1. B₂NP (No. 187): PBE+D3(BJ) mean atomic volume 12.0 Å3/atom
2. CdZnSSe (Pmm2), +2.25% biaxial strain in the (100) plane: PBE+D3 (remark: without LO-TO splitting) highest Γ-point phonon frequency 262 cm^-1
3. RhCo (Imma): MACE-MPA-0 (machine-learned potential) bulk modulus K 222 GPa
4. La2YLuO6 (P21/c), +1% biaxial strain in the (001) plane: PBE elastic strain energy 2.140 meV/atom, average in-plane stress (tensile positive) 2.374 GPa
5. Pb3Ti2SnO9 (P4mm), -1.6% biaxial strain in the (001) plane: r2SCAN mean atomic volume 13.3 Å3/atom
6. Pt₂Al₃ (No. 164), P = 4 GPa: PBE relative change in volume ΔV/V_0 -2.438 %
7. ordered PbS₀.₂Te₀.₈ (No. 139): PBEsol mean atomic volume 32.0 Å3/atom
8. YAlO₃ (No. 155): PBEsol (remark: without LO-TO splitting) highest Γ-point phonon frequency 696 cm^-1
9. InHgO (No. 67): PBE mean atomic volume 23.7 Å3/atom
10. Ga₃AlP₃As (No. 8), under biaxial strain of +3% in the (001) plane: PET-OMat-S (machine-learned potential) elastic strain energy 16.15 meV/atom, average in-plane stress (tensile positive) 3.875 GPa
11. ZrCu₂Au (No. 225): PBEsol frequency of the lowest Γ-point optical mode (negative values denote imaginary frequencies) 133.8 cm^-1
12. In5P3AsSb (R3m): PBEsol (remark: doubtful: it relaxed to a cell whose proportions differ from the given one's by over 8%) computed VBM–CBM gap 0.00 eV
13. B2 RhFe: WC magnetic moment per atom 2.12 μB per atom [lab value: saturation moment per atom 1.85 μB (CsCl-type, polycrystal, 52.0 at.% Rh; high-temperature ferromagnetic phase, extrapolated to 0 K, magnetization)]
14. Bi₄O₄SeTe (No. 12), [001] axis strained uniaxially by +3%: PBE a-axis length 13.16 angstrom, b-axis lattice constant 3.932 angstrom, c lattice constant 8.190 angstrom, density ρ 9.087 g/cm³, average nearest-neighbor distance ⟨d_NN⟩ 2.550 angstrom, shortest O nearest-neighbour distance 2.337 angstrom
15. Mg2HfSiO6 (R3), -1.2% uniaxial strain along [0001]: HSE06@PBE computed E_g (direct) 6.652 eV
16. HfZrTiN₃ (No. 44), under biaxial strain of -3% in the (001) plane: PBE d_max from Zr to its first coordination shell 2.317 angstrom, out-of-plane strain ε_⊥ for the (001) orientation 2.320 %
17. FeSi-type PtAl: r2SCAN melting temperature T_m 1721 K [lab value: melting point 1554 °C]
18. Ta₂NbWRu₄ (No. 99), P = 8 GPa: r2SCAN density of states within about 0.2 eV of the Fermi energy 0.840 states/eV per atom
19. RbK2Mn2F7 (I4/mmm): PBE+U mean atomic volume 16.8 Å3/atom
20. Al₃P₂As (No. 8): PET-MAD-S 1.6 (machine-learned potential) bulk modulus K 75 GPa
21. Rb3NiV2O8 (P-3m1): PBE+U a-axis length 5.879 angstrom, c lattice constant 7.874 angstrom
22. Ta3Ga (Cmmm): PET-OMat-S (machine-learned potential) (remark: without LO-TO splitting) highest Γ-point phonon frequency 207 cm^-1
23. Au2ClBr (P3m1): optB88-vdW mean atomic volume 25.7 Å3/atom
24. Ga₃AlPAs₃ (No. 38), [010] axis strained uniaxially by +1.6%: GLLB-SC electron band mass 0.07 mₑ